Computed values

Compound	Space group	Case	Functional	Remark	Result
ordered Hf<sub>2</sub>Ta<sub>0.5</sub>Nb<sub>0.5</sub>Se<sub>3</sub>Te<sub>3</sub>	No. 1	-	r2SCAN+D3(BJ)	-	ΔH<sub>f</sub> -1.0 eV atom⁻¹
AgAuSn	No. 216	neutral native Sn interstitial, 24-atom cell	mBEEF	-	density of states within about 0.4 eV of the Fermi energy 0.334 states/eV per atom
Mg<sub>3</sub>Y<sub>3</sub>Ag<sub>2</sub>Zn	No. 157	-	HSE12	-	density of states within about 0.4 eV of the Fermi energy 0.545 states/eV per atom
TiV<sub>2</sub>	-	(10-10)-oriented slab, about 13 Å thick, with Nb for the outermost V	optB88-vdW	-	E<sub>vac</sub> − E<sub>F</sub> 3.6 eV
CaCu<sub>2</sub>O<sub>4</sub>	No. 88	Au incorporated on the Cu sublattice, 1 in 8	DFT-PBEsol	doubtful: two programs disagree under PBEsol	theoretical widest band gap in the vicinity of the Fermi level 0.613 eV; theoretical energy separation between the highest filled and lowest empty states 0.613 eV
WIrCo<sub>2</sub>	No. 63	(010) slab, 8.9 Å film	optB88-vdW	-	net magnetic moment μ 0.3 μ_B/atom
USi3	Pm-3m	Hf substituting for U, 12.5% Hf	mBEEF	-	density of states within about 0.4 eV of the Fermi energy 0.718 states/eV per atom
YNiSiN	No. 129	-	MACE-MPA-0 (machine-learned potential)	-	C<sub>44</sub> 72.49 GPa; ν<sub>H</sub> 0.281; longitudinal sound speed in the polycrystalline material 5.736 km s⁻¹; speed of sound (shear waves, polycrystal) 3.163 km s⁻¹; elastic-constant Debye temperature T<sub>D</sub> 437.9 K